Computed values

- hexagonal BN, B_N-V_N complex, at the measured lattice, charge 0, spin 1/2, about Cs symmetry, nucleus: B with 2 N at 1.43 to 1.44 Å and 1 B at 1.58 Å, 1.58 Å from the atom with the most spin: HSE06 (remark: in a test radical the isotropic part was over 25% off the all-electron value) isotropic ¹¹B hyperfine coupling constant -15.2 MHz, axial part b of the boron-11 hyperfine tensor (where A∥ = a + 2b) 2.50 MHz
- amorphous Ga2O3, O atom (bonded to 3 Ga; 3.48 Å from the defect) at interstitial H (charge -1; as H on metal; nearest metals Ga at 1.5 Å, Ga at 2.2 Å, Ga at 2.7 Å, Ga at 2.8 Å and Ga at 2.9 Å): HSE06 on r2SCAN geometries (remark: such values missed their lab check; a learned potential made the glass; usually not the lowest form at this charge) ¹⁷O quadrupolar coupling constant C_Q 5.59 MHz
- cristobalite-like GeSe2 (I-42d), interstitial Ta, in the growth that favours it most, with chemical potentials relative to the elements of -1.97 eV for Ta: r2SCAN+rVV10 with HSE06 band edges (remark: a lower state may be missing; not checked against measurements) defect formation energy at the valence band maximum (q = +2) 1.24 eV, defect formation energy at the valence band maximum (q = +1) 2.23 eV, defect formation energy at the valence band maximum (q = 0) 3.42 eV, defect formation energy at the valence band maximum (q = -1) 5.15 eV, defect formation energy at the valence band maximum (q = -2) 6.82 eV, defect formation energy at the valence band maximum (q = -3) 8.93 eV
- hexagonal La2O3, C_La, M_tot = 1 μ_B at q = -4, M_tot = 0 μ_B at q = -5: HISS (remark: the same atoms are lower as another defect; an unsure charge correction; the host also self-traps holes; such values missed their lab check) vertical emission energy for recombination of a valence band hole with the defect in charge state -5 3.95 eV
- H-terminated Si(100)-(2×1) (one H per dimer atom), band of the O-C stretch of CH3 bonded to O (the lower in wavenumber of 2 such; one mode per cell) at the reacting site after the step Si-H* + Hf(OMe)4 → Si-Hf(OMe)3* + MeOH, A_cell = 1.2 nm²: r2SCAN+rVV10 (remark: the product may have lower forms) ν̃_harm 1164 cm^-1, harmonic frequency of the deuterated isotopologue (D replacing H) 1164 cm^-1
- Sb2Te3, Te primary knock-on atom (PKA), tetradymite structure, PKA bonded to 3 Sb, 140-atom supercell at 0 K, r2SCAN+rVV10 lattice constants, recoil direction [-0.48 1 -0.52 -0.01], 46° off the nearest bond direction, impact parameter 0.2 Å to the Te atom 4.3 Å ahead: r2SCAN molecular dynamics (remark: not checked against measurements; from the kinematics of one head-on collision with a free atom) kinematic threshold energy Eth of incident Xe ions for any lasting lattice damage 13.7 eV, threshold electron energy for any lasting knock-on damage 526 keV
- NH2 adsorbate on 4H-SiC(000-1) with a complete C–H termination layer, associative (non-dissociative) adsorption at 1.02 nm⁻²: RPBE-D3//r2SCAN+rVV10 (remark: not checked against measurements; at best metastable, as a reacted form is lower in r2SCAN+rVV10; a bond of the surface opens) binding energy to the surface (negative if bound) -0.48 eV
- monoclinic HfO2, Nb_Hf-S_O complex, charge 0, spin 1/2, on the O site with 3 Hf at a mean 2.08 Å, about C1 symmetry, nucleus: Nb with 6 O at 2.09 to 2.23 Å and 1 S at 2.31 Å, part of the defect and with the most spin: r2SCAN on HSE06 geometries (remark: not checked against measurements) eQV_zz/h of the ⁹³Nb nucleus 81.7 MHz
- out-diffusion of oxygen at the (10-10) face of ruthenium, surface coverage of 14.4 O atoms per nm², 10 per supercell, most weakly adsorbed atom going from its most favorable site no deeper than 2.15 Å to its most favorable surface site, the rest left on the surface: RPBE on rescaled rev-vdW-DF2 geometries (remark: not checked against measurements) overall ΔE‡ (no ZPE correction) 0.80 eV
- CH2OH(a) → CH2(a) + OH(a) at the Al-terminated NiAl(100) surface: harmonic transition-state theory on RPBE//rev-vdW-DF2 lg(k_fwd/s⁻¹) at 200 °C 9.1, lg(k_fwd/s⁻¹) at 300 °C 9.9, lg(k_fwd/s⁻¹) at 400 °C 10.5, lg(k_rev/s⁻¹) at 300 °C, site-normalised, unit coverages -6.7
- interstitial O near the interface of amorphous HfO2 on amorphous InGaZnO4, 4.5 Å into the amorphous InGaZnO4 from interface 2, bonded to 2 O at charge +2, bonded to 1 In + 2 Zn at charge -2: HISS (remark: one site in one model; a metastable level in HSE06; its depth differs with its charge; the same calculation in HSE06 missed its lab check) 0/-1 trap level above the valence band edge of amorphous InGaZnO4 2.36 eV
- hydroxylated bixbyite In2O3(111), with 3.4 bridging OH per nm², S atom (in SH; bonded to H, and to 2 In of the surface) of the adsorbed product of the step OH* + H2S → SH* + H2O, coverage 0.56 per nm²: r2SCAN ΔSCF on r2SCAN+rVV10 geometries (remark: not checked against measurements; the product may have lower forms) S 2p3/2 XPS peak shift in binding energy, referenced to S with 2 bonded H neighbours in H2S vapour -3.74 eV, initial-state S 2p3/2 chemical shift referenced to S bonded to 2 H atoms in the free H2S molecule -1.03 eV, final-state effect on the S 2p3/2 core-electron binding energy shift from S bonded to 2 H in gaseous H2S -2.71 eV
- pristine GaN(10-10), C atom (bonded to O and 2 C, and to N of the surface) of intact adsorbed hexafluoroacetylacetone (enol), adsorbate coverage of 1.01 per nm²: PBEsol ΔSCF on r2SCAN+rVV10 geometries (remark: its lab check passed, but had no case like this; at best metastable, as a reacted form is lower) C 1s binding energy (referenced to the vacuum level of the adsorbate-free surface, calibrated to one measured line) 292.83 eV
- a shorted capacitor of tetragonal (P4mm) PbTiO3 (001) on SrO-ended SrRuO3(001) and under Pd(001), 17 cation planes thick, ending in TiO2, cubic perovskite SrRuO3 and fcc Pd strained to fit the film, abrupt single-domain model, polarized away from the top interface: PBEsol with a finer k-mesh on r2SCAN+rVV10 geometries (remark: the same calculation in HSE06 missed its lab check; carriers spilled into the film in r2SCAN+rVV10, so barriers and fields reflect a pinned band edge, not the interface) electron barrier Φe at the interface with negative bound polarization charge 0.79 eV, electron barrier height for polarization directed toward the interface -0.26 eV, hole Schottky barrier height with polarization pointing away from the interface 0.84 eV, hole barrier Φh at the interface with positive bound polarization charge 1.90 eV
- ZrO2(001) (monoclinic phase), hydroxylated with 7.5 bridging OH/nm², etch step *Zr + *OH + HI(g) → *Zr-I + H2O(g) (HI turning OH into H2O), 1.07 nm² slab model: r2SCAN+rVV10 interatomic distance between the newly bonded Zr and I atoms in the product 3.02 Å
- complex formation equilibrium C2H3N3 + [Pt(C2H3N3)(H2O)3]²⁺ ⇌ [Pt(C2H3N3)2(H2O)2]²⁺ + H2O in aqueous medium, ligand, in any protonation state: 1,2,4-triazole: r2SCAN-D4/SMD//B3LYP-D4 with no outer waters (remark: the same calculation in ωB97M-V/SMD missed its lab check; the method's mean absolute error on like measurements is 10.1 log units) log10 of the complex formation constant at 25 °C 12.2
- the reaction RuF5* → RuF4* + F* on Ru/Si-terminated CsCl-type RuSi(110) precovered with 10.3 H per nm², 0.97 nm² cell: harmonic transition-state theory on r2SCAN+rVV10//rev-vdW-DF2 (remark: the same calculation in rev-vdW-DF2 missed its lab check on clean surfaces' barriers; the barrier may be far too high, as the path may not begin at the reactant's lowest pose; the layer rearranges into a higher form than its reference, and a lower one may exist; the barrier may be far too high, as the top wasn't joined to the reactant; no saddle, as the path falls straight to the products; may be too fast, as any rise to the separated fragments isn't counted) decadic logarithm of the reactive sticking coefficient at 300 °C in the absence of blocking by the layer 0.0
- gas-phase metathesis of SiH3N(CH3)2 with Ga(CH3)3 yielding SiH2(CH3)(N(CH3)2) and GaH(CH3)2: CCSD(T)//ωB97X-D3(BJ) (remark: not checked against measurements) reaction enthalpy ΔHr (298 K) -9.9 kJ/mol
- an extra Rh atom in amorphous sp²-bonded BN, charge +2, Fermi level at mid-gap, mean over cells' lowest sites: r²SCAN (remark: not checked against measurements; the glass is a bond-switching model; the glass settled further in some cells) solution energy referenced to bulk Rh 3.39 eV, solution energy relative to an isolated Rh atom -2.02 eV
- an O vacancy near the interface of orthorhombic Hf0.5Zr0.5O2(100) on amorphous Al2O3, 1.0 Å into the amorphous Al2O3 from interface 2, at a site bonded to 2 Al + 1 Zr: r²SCAN (remark: one site in one model; shallow levels aren't counted; a lower structure may be missing) equilibrium defect charge state for EF at the orthorhombic Hf0.5Zr0.5O2 VBM 2 e, stable charge q for EF at the CBM of orthorhombic Hf0.5Zr0.5O2 0.00 e
- amorphous In-Ga oxide (In:Ga = 1:5), O atom (neighbours Ga at 1.83 Å (which has 4 O), Ga at 1.86 Å (4 O), In at 2.07 Å (5 O)), defect-free, quenched sample 6, 1 eV broadening, energy scale calibrated to ZnO's measured peak: r2SCAN with half a core hole (remark: not checked against measurements; a learned potential made the glass) O K-edge XAS peak cross-section (1st of 4 peaks) 1.04 Mb, O K-edge XAS peak cross-section (peak 2 of 4) 1.26 Mb, O K-edge XANES peak cross-section (peak 3 of 4) 0.92 Mb, σ_abs at the 4th of 4 O K-edge maxima 0.49 Mb
- a 6-atom Nb cluster on bare TiN(111), ending in Ti, lowest form found, unreacted with the surface: r2SCAN+rVV10 (remark: this method missed its lab check; a larger cell may hold a lower, longer shape; the slab's magnetism may be an artefact) energy per atom relative to the bulk metal 0.68 eV, cluster binding energy per atom with respect to atoms in vacuum (> 0 if bound) 6.08 eV, energy to split into supported clusters of 4 and 2 atoms 1.03 eV, energy to split into supported clusters of 3 and 3 atoms 1.43 eV
- 2H-AlN, Sc_Al-N_i complex, charge +1, spin 1, about Cs symmetry, nucleus: Al with 4 N at 1.84 to 1.91 Å, 2.6 Å from the atom with the most spin, mean of 2 alike: r2SCAN on HSE06 geometries (remark: the isotropic part lacks core polarization) isotropic hyperfine parameter a for ²⁷Al 28.1 MHz, axial part b of the aluminum-27 hyperfine interaction (A∥ = A_iso + 2b) 4.43 MHz
- HfO2:Ti (Pca2₁, Ti on 6.25% of cation sites), (001) epitaxial film, biaxial strain of +2%, alloy modelled by one Hf30Ti2O64 SQS, spatially uniform switching via a tetragonal structure: PBEsol (remark: not checked against measurements; the tetragonal structure is no minimum here, so the path may pass by others) energy of the polarization-reversed state with respect to the starting state, for a fixed dopant arrangement 2.4 meV per formula unit, spontaneous polarization Ps (half the switched charge along c) 44.6 μC/cm2
- GaAlAs2 (P-4m2) with a substitutional Be concentration of 6.8×10²⁰/cm³ (6.25% of Al lattice sites), ordered alloy, periodically repeated neutral dopants, lattice constants fixed at the undoped r2SCAN values, no SOC: TASK on r2SCAN geometries (remark: the same calculation in HSE06 missed its lab check) optical effective mass along c of the undoped host in the rigid-band approximation at the same hole concentration 0.475 mₑ, optical mass m*_opt normal to c (undoped host, rigid bands, same hole concentration) 0.480 mₑ
- bare wurtzite ZnO(10-10), ordered monolayer of the alcohol C10H5F17O (R-OH → RO* + H*, R = 1H,1H,2H,2H-perfluorodecyl, H* on a surface anion), 1.99 molecules per nm², 1 per cell: r2SCAN+rVV10 on rev-vdW-DF2 geometries (remark: not checked against measurements) reaction energy per molecule relative to the uncoated surface and gas-phase molecules (negative = favorable) -2.35 eV
- EtOH/Re(0001) (clean surface), associative (non-dissociative) adsorption at 0.95 nm⁻²: vdW-DF2 (remark: the same calculation in r2SCAN+rVV10 missed its lab check) binding energy to the surface (negative if bound) -0.60 eV
- amorphous HfO2 on amorphous Al2O3, interstitial H (charge -1; 0.2 Å into the amorphous HfO2 from the interface; nearest its centre are H at 0.0 Å, Hf at 1.9 Å and Hf at 2.0 Å) in a stack: PBEsol on HSE06 geometries (remark: atoms' shifts narrowly missed their lab check; one small model of the interface; includes a wider rearrangement of the stack) defect-induced ΔEB(Al 2p) (initial state, averaged over 2 atoms 3.2 Å from the defect center, higher of 2 distinct values there) -0.07 eV, O 1s ΔBE due to the defect (initial state, single atom, r = 3.3 Å from the defect centre) -0.01 eV, O 1s ΔBE due to the defect (initial state, single atom, r = 3.6 Å from the defect centre) -0.12 eV
- amorphous oxide with a metal composition of In:Ga:Zn = 1:2:1, Zn atom (bonded to 4 O; 3.27 Å from the defect) at interstitial H (charge -1; as a hydroxyl; nearest metals Ga at 2.3 Å, Ga at 2.3 Å, Zn at 2.8 Å, Zn at 3.0 Å and In at 3.0 Å): r²SCAN (remark: not checked against measurements; a learned potential made the glass; metals trap two of the electrons, and in HSE06 such forms are almost never as stable as charge +1; includes a lasting rearrangement of the glass; without the cell's charged background, about 0.2 eV higher per unit of positive charge; with the core hole its sign may differ) initial-state Zn 1s core-level binding energy shift relative to the Zn average in the defect-free film -0.66 eV, Zn 1s binding energy shift without final-state effects, relative to the same atom in the absence of the defect 0.02 eV
- bare cubic TaN(100), distorted, C atom (in CF2; bonded to 2 F, and to 2 Ta of the surface) of reacted CF3 (split into CF2 (on Ta) and F (on Ta)), coverage 0.65 per nm²: r2SCAN ΔSCF on r2SCAN+rVV10 geometries (remark: its lab check passed, but had no case like this; the thin slab distorts; the surface is metastable, as it has a lower form; the slab is probably too thin, so it may be 0.4 eV off; other products may be lower) C 1s BE (vs. EF, one-point calibration to experiment) 285.94 eV
- Mo3Al (Pm-3n), free-standing [111] nanowire (d = 0.42 nm), 8-atom Al2Mo6 repeat unit, axial transport at 300 K: PBEsol on rescaled r2SCAN geometries (remark: not checked against measurements; partly reconstructed from the ideal cut; very sensitive to the Fermi level) ballistic conductance G with a rigid -0.2 eV shift of the Fermi level 1.14 G₀, ballistic conductance G with a rigid +0.2 eV shift of the Fermi level 1.24 G₀
- a single Pb adatom on monolayer 1T-SnS2: transition-state theory on r2SCAN+rVV10 (remark: this method missed its lab check on barriers; may depend on the cell and k-mesh) per-path rate constant for hopping in the lowest-barrier direction at 25 °C 6.5e+07 s⁻¹, per-path rate constant for hopping in the lowest-barrier direction at 100 °C 5.5e+08 s⁻¹, per-path rate constant for hopping in the lowest-barrier direction at 250 °C 6.3e+09 s⁻¹, per-path rate constant for hopping in the lowest-barrier direction at 400 °C 2.4e+10 s⁻¹